crystal & case & theory & remark & result \\
\hline
Al/Ta co-substituted Hf$_{0.5}$Zr$_{0.5}$O$_2$ (monoclinic, P21/c) with cation fractions of 6.25% and 6.25%, respectively & unstressed, disorder represented by a single Hf$_{14}$Zr$_{14}$Al$_2$Ta$_2$O$_{64}$ quasirandom cell & r2SCAN+rVV10 & - & angle between the a and c axes of the monoclinic cell (β) 98.9 deg; unit-cell volume per cation site 34.17 Å3 \\
monoclinic (P21/c) HfO2 with Be on 6.25% of the cation sites and compensating vacancies on 3.12% of the O sites & stress-free, one quasi-random Hf30Be2O62 cell & r2SCAN+rVV10 & - & angle between the a and c axes of the monoclinic cell (β) 99.6 deg; unit-cell volume per cation site 34.26 Å3 \\
Pb-doped monoclinic ZrO$_2$ (P21/c) with Pb on 6.25% of cation sites and charge-compensating vacancies on 3.12% of O sites & unstressed, disorder represented by a single Zr$_{30}$Pb$_2$O$_{62}$ quasirandom cell & r2SCAN+rVV10 & - & angle between the a and c axes of the monoclinic cell (β) 98.5 deg; unit-cell volume per cation site 35.38 Å3 \\
monoclinic (P21/c) ZrO2 with Sc on 6.25% of the cation sites and compensating vacancies on 1.56% of the O sites & clamped to the polar phase's (001) plane at -1% biaxial strain, in its own lowest orientation, one quasi-random Zr30Sc2O63 cell & r2SCAN+rVV10 & - & angle between the a and c axes of the monoclinic cell (β) 98.3 deg; unit-cell volume per cation site 34.38 Å3; (σ$_{xx}$ + σ$_{yy}$)/2 with z along the plane normal, tensile positive -5.1 GPa \\
Cd-doped monoclinic HfO$_2$ (P21/c) with Cd on 3.12% of cation sites and charge-compensating vacancies on 1.56% of O sites & unstressed, disorder represented by a single Hf$_{31}$CdO$_{63}$ quasirandom cell & r2SCAN+rVV10 & - & angle between the a and c axes of the monoclinic cell (β) 99.4 deg; unit-cell volume per cation site 34.39 Å3 \\
Ag-doped monoclinic ZrO$_2$ (P21/c) with Ag on 6.25% of cation sites and charge-compensating vacancies on 4.69% of O sites & unstressed, disorder represented by a single Zr$_{30}$Ag$_2$O$_{61}$ quasirandom cell & r2SCAN+rVV10 & - & angle between the a and c axes of the monoclinic cell (β) 99.2 deg; unit-cell volume per cation site 35.21 Å3 \\
Ba-doped monoclinic Hf$_{0.5}$Zr$_{0.5}$O$_2$ (P21/c) with Ba on 9.38% of cation sites and charge-compensating vacancies on 4.69% of O sites & unstressed, disorder represented by a single Zr$_{15}$Hf$_{14}$Ba$_3$O$_{61}$ quasirandom cell & r2SCAN+rVV10 & - & angle between the a and c axes of the monoclinic cell (β) 98.2 deg; unit-cell volume per cation site 35.69 Å3 \\
Ga/Nb co-substituted ZrO$_2$ (monoclinic, P21/c) with cation fractions of 12.5% and 12.5%, respectively & unstressed, disorder represented by a single Zr$_{24}$Ga$_4$Nb$_4$O$_{64}$ quasirandom cell & r2SCAN+rVV10 & - & angle between the a and c axes of the monoclinic cell (β) 98.4 deg; unit-cell volume per cation site 34.26 Å3 \\
Eu-doped monoclinic Hf$_{0.5}$Zr$_{0.5}$O$_2$ (P21/c) with Eu on 18.8% of cation sites and charge-compensating vacancies on 4.69% of O sites & unstressed, disorder represented by a single Hf$_{13}$Zr$_{13}$Eu$_6$O$_{61}$ quasirandom cell & r2SCAN+rVV10 & - & angle between the a and c axes of the monoclinic cell (β) 98.3 deg; unit-cell volume per cation site 35.99 Å3 \\
La-doped monoclinic HfO$_2$ (P21/c) with La on 6.25% of cation sites and charge-compensating vacancies on 1.56% of O sites & in-plane lattice fixed to the polar phase's (001) plane at +1% biaxial strain, most stable orientation of this phase, one Hf$_{30}$La$_2$O$_{63}$ special quasirandom structure & r2SCAN+rVV10 & - & angle between the a and c axes of the monoclinic cell (β) 98.5 deg; unit-cell volume per cation site 34.98 Å3; (σ$_{xx}$ + σ$_{yy}$)/2 with z along the plane normal, tensile positive 3.3 GPa \\
Ti-doped monoclinic Hf$_{0.5}$Zr$_{0.5}$O$_2$ (P21/c) with 37.5% of cation sites substituted & unstressed, disorder represented by a single Ti$_{12}$Hf$_{10}$Zr$_{10}$O$_{64}$ quasirandom cell & r2SCAN+rVV10 & - & angle between the a and c axes of the monoclinic cell (β) 99.3 deg; unit-cell volume per cation site 32.72 Å3 \\
monoclinic (P21/c) ZrO2 with Sr on 6.25% of the cation sites and Mo on 6.25% of the cation sites & stress-free, one quasi-random Zr28Sr2Mo2O64 cell & r2SCAN+rVV10 & - & angle between the a and c axes of the monoclinic cell (β) 98.7 deg; unit-cell volume per cation site 35.36 Å3 \\
HfO$_2$ in the monoclinic P21/c phase, V substituting on 6.25% of cation sites and N on 3.12% of anion sites & unstressed, disorder represented by a single Hf$_{30}$V$_2$O$_{62}$N$_2$ quasirandom cell & r2SCAN+rVV10 & - & angle between the a and c axes of the monoclinic cell (β) 99.3 deg; unit-cell volume per cation site 34.05 Å3 \\
Dy-doped monoclinic HfO$_2$ (P21/c) with Dy on 12.5% of cation sites and charge-compensating vacancies on 3.12% of O sites & unstressed, disorder represented by a single Hf$_{28}$Dy$_4$O$_{62}$ quasirandom cell & r2SCAN+rVV10 & - & angle between the a and c axes of the monoclinic cell (β) 98.9 deg; unit-cell volume per cation site 35.01 Å3 \\
Si-doped monoclinic ZrO$_2$ (P21/c) with 6.25% of cation sites substituted & in-plane lattice fixed to the polar phase's (001) plane at -1% biaxial strain, most stable orientation of this phase, one Zr$_{30}$Si$_2$O$_{64}$ special quasirandom structure & r2SCAN+rVV10 & the monoclinic phase is strongly distorted & angle between the a and c axes of the monoclinic cell (β) 100.6 deg; unit-cell volume per cation site 34.88 Å3; (σ$_{xx}$ + σ$_{yy}$)/2 with z along the plane normal, tensile positive -1.9 GPa \\
Sr-doped monoclinic Hf$_{0.75}$Zr$_{0.25}$O$_2$ (P21/c) with Sr on 6.25% of cation sites and charge-compensating vacancies on 3.12% of O sites & unstressed, disorder represented by a single Hf$_{23}$Zr$_7$Sr$_2$O$_{62}$ quasirandom cell & r2SCAN+rVV10 & - & angle between the a and c axes of the monoclinic cell (β) 98.8 deg; unit-cell volume per cation site 34.84 Å3 \\
Ca-doped monoclinic ZrO$_2$ (P21/c) with Ca on 3.12% of cation sites and charge-compensating vacancies on 1.56% of O sites & in-plane lattice fixed to the polar phase's (001) plane at +3% biaxial strain, most stable orientation of this phase, one Zr$_{31}$CaO$_{63}$ special quasirandom structure & r2SCAN+rVV10 & - & angle between the a and c axes of the monoclinic cell (β) 99.6 deg; unit-cell volume per cation site 35.79 Å3; (σ$_{xx}$ + σ$_{yy}$)/2 with z along the plane normal, tensile positive 3.5 GPa \\
monoclinic (P21/c) ZrO2 with Ti on 6.25% of the cation sites & clamped to the polar phase's (001) plane at +3% biaxial strain, in its own lowest orientation, one quasi-random Zr30Ti2O64 cell & r2SCAN+rVV10 & - & angle between the a and c axes of the monoclinic cell (β) 99.4 deg; unit-cell volume per cation site 35.36 Å3; (σ$_{xx}$ + σ$_{yy}$)/2 with z along the plane normal, tensile positive 3.9 GPa \\
Lu/Ta co-substituted ZrO$_2$ (monoclinic, P21/c) with cation fractions of 6.25% and 6.25%, respectively & unstressed, disorder represented by a single Zr$_{28}$Lu$_2$Ta$_2$O$_{64}$ quasirandom cell & r2SCAN+rVV10 & - & angle between the a and c axes of the monoclinic cell (β) 99.1 deg; unit-cell volume per cation site 34.97 Å3 \\
Ce-doped monoclinic Hf$_{0.5}$Zr$_{0.5}$O$_2$ (P21/c) with 6.25% of cation sites substituted & in-plane lattice fixed to the polar phase's (001) plane at -2% biaxial strain, most stable orientation of this phase, one Hf$_{15}$Zr$_{15}$Ce$_2$O$_{64}$ special quasirandom structure & r2SCAN+rVV10 & - & angle between the a and c axes of the monoclinic cell (β) 97.7 deg; unit-cell volume per cation site 34.13 Å3; (σ$_{xx}$ + σ$_{yy}$)/2 with z along the plane normal, tensile positive -9.7 GPa \\
P21/c-phase ZrO$_2$ doped with silicon (3.12% of cations) and containing uncompensated oxygen vacancies (1.56% of oxygen sites) & unstressed, disorder represented by a single Zr$_{31}$SiO$_{63}$ quasirandom cell & r2SCAN+rVV10 & - & angle between the a and c axes of the monoclinic cell (β) 99.2 deg; unit-cell volume per cation site 34.94 Å3 \\
Y/Ta co-substituted Hf$_{0.5}$Zr$_{0.5}$O$_2$ (monoclinic, P21/c) with cation fractions of 3.12% and 3.12%, respectively & unstressed, disorder represented by a single Hf$_{15}$Zr$_{15}$YTaO$_{64}$ quasirandom cell & r2SCAN+rVV10 & - & angle between the a and c axes of the monoclinic cell (β) 99.1 deg; unit-cell volume per cation site 34.69 Å3 \\
Ga/Ta co-substituted Hf$_{0.5}$Zr$_{0.5}$O$_2$ (monoclinic, P21/c) with cation fractions of 6.25% and 6.25%, respectively & unstressed, disorder represented by a single Hf$_{14}$Zr$_{14}$Ga$_2$Ta$_2$O$_{64}$ quasirandom cell & r2SCAN+rVV10 & - & angle between the a and c axes of the monoclinic cell (β) 99.0 deg; unit-cell volume per cation site 34.30 Å3 \\
monoclinic (P21/c) ZrO2 with Y on 12.5% of the cation sites and compensating vacancies on 3.12% of the O sites, with the dopants clustered on neighbouring sites & supercell of Zr$_{28}$Y$_4$O$_{62}$, σ$_{ij}$ = 0 for all components & r2SCAN+rVV10 & - & angle between the a and c axes of the monoclinic cell (β) 98.9 deg; unit-cell volume per cation site 35.83 Å3 \\